DFT results

When N2O adsorbed on the clean Co(0001) surface (coverage 1.19 × 10¹⁴ cm⁻², molecular state) is calculated with r²SCAN+rVV10 (remark: at best metastable, as a reacted form is lower in r2SCAN+rVV10), the min. d(N–Co), adsorbate N to surface Co is 1.87 angstrom, the min. d(O–Co), adsorbate O to surface Co is 1.86 angstrom, the largest N-O bond length change upon adsorption is 0.190 angstrom and the largest adsorption-induced change in N-N bond length is 0.172 angstrom.